Calculated properties

compound, system, theory, remark, energy of O in the interstitial position above its ground-state configuration there [eV]
O diffusion along the coincidence-site-lattice interface between Mo(110) and N-terminated WC-structured TaN(0001), "matched at 15:14 surface cells, rotated by 0.4°, TaN strained by 1.4% and -0.7%", RPBE, "the same calculation in r2SCAN missed its lab check; an idealized interface; metastable, as the host can rebuild around the defect", 0.00
O diffusion along the coincidence interface of Ru(0001) with O-terminated α-quartz SiO2(0001), "matched at 13:4 surface cells, rotated by 13.9°, SiO2 strained by -0.9% and -0.9%", PBEsol, the same calculation in r2SCAN missed its lab check; an idealized interface; some host atoms leave their sites in the lowest form, 0.00